compound & system & method & remark & formation energy at the metal gate Fermi level, chemical potential from O$_{2}$ molecules [eV] & E(O in the electrode on an inner N site, that N displaced towards or into the interface) − E(O at this site) [eV] & energy cost of moving oxygen from this site into an existing nitrogen vacancy in the electrode (negative when favourable) [eV] & ΔE(O: this site → nearer interface), negative if favorable [eV] \\
\hline
V_O in TiN(001)/m-HfO$_{2}$(010)/TiN(001) with 3.7 additional O/nm² & mixed Hf/Ti site (2 Hf, 1 Ti), 2.0 Å from the electrode's outermost plane at interface 2, 9.4×10¹³ cm⁻² & LAK & one site in one model; the defect moves or rebonds away from this site; includes another atom's leaving its site; includes a wider rearrangement of the stack; not checked against measurements & 4.15 & 5.42 & -0.03 & 1.88 \\